Computed values

formula & space group & method & result \\
\hline
Al$_{2}$C & Pa$\bar{3}$, #205 & r²SCAN & volumetric mass density 3.07 g/cm3; signed distance to the hull of all other phases (positive above) 662 meV per atom; E$_{coh}$ 4.44 eV/atom; total DOS at the Fermi energy 0.24 per eV per atom \\
RuReO$_{6}$ & R$\bar{3}$, #148 & r²SCAN & formation enthalpy -1.32 eV/atom \\
Rh$_{2}$Al$_{2}$Bi & I4/mmm, #139 & r2SCAN+rVV10 & formation enthalpy -0.71 eV/atom \\
CoSn$_{2}$O$_{2}$F$_{3}$ & P2$_{1}$/c, #14 & r2SCAN+U+rVV10 & largest site-resolved magnetic moment 2.64 Bohr magnetons; E(lowest non-FM order) − E(FM) -13 meV per magnetic atom \\